Calculated properties

With DFT-HSE06, we obtain for the point defect Re_Hf in m-HfO2 (net spin moment: 0 μB for charge -3, 1 μB for charge -4, metastable defect configuration for charge -3) (remark: one charge is never the lowest (negative U); a lower electronic state was found; the host also self-traps holes; such energies were too low in their lab check) a photon energy of vertical emission on hole capture at charge -4, if radiative of 3.32 eV and an E_abs for hole photoemission to the valence band from q = -3 (vertical) of 5.33 eV.